Calculations on Ga2Al2P3N (R3m, No. 160) with HSE yield a calculated smallest direct gap of 1.039 eV.
Calculations on TaMoSe3Te (P3m1, No. 156) with rVV10 yield a density of states within about 0.2 eV of the Fermi level of 0.518 states/eV per atom, a shear modulus (Hill average) of 24.98 GPa, a Young's modulus (Hill average) of 63.49 GPa, an elastic constant C11 of 139.1 GPa, an elastic constant C12 of 40.35 GPa and an elastic constant C13 of 14.21 GPa.
Calculations on LaScN2 (Cmmm) with HSEsol+SOC yield a calculated smallest direct gap of 0.170 eV.
Calculations on D019 MoCo3 (P63/mmc) with WC yield a net magnetic moment of 0.2 μB per atom.